Computed values

Formula & Symmetry & System & Method & Remark & Density of states within about 0.2 eV of the Fermi energy [states/eV per atom] \\
\hline
Na2PtVO4 & C2/m & on the lattice of Na2NiVO4 & DFT (PBE) & doubtful & 0.466 \\
epsilon-TaN & P$\bar{6}$2m & +1.6% uniaxial strain along [0001], other dimensions held & DFT (PBE) & - & 0.097 \\
BiMg$_{3}$ & Pm$\bar{3}$m & on the lattice of Mg3Sb & DFT-LDA & - & 0.354 \\
Pt$_{2}$Si & P6$_{3}$/mmc & at 6 GPa & DFT (PBE) & - & 0.420 \\